Calculated properties

| crystal | theory | remark | minimum energy thermochemically required for the reaction at 0 K [eV] |
|---|---|---|---|
| the gas-phase ion-pair formation e⁻ + Ir(PF3) → Ir⁺ + PF3⁻ + e⁻ | CCSD(T)//ωB97X-D3(BJ) | not checked against measurements; a ground state's spin is unsure | 11.78 |
| gas-phase dissociative electron attachment e⁻ + AlBr3(NHMe2) → AlBr3⁻ + HNMe2 | B2GP-PLYP-D3(BJ)//ωB97X-D3(BJ) | not checked against measurements | 0.36 |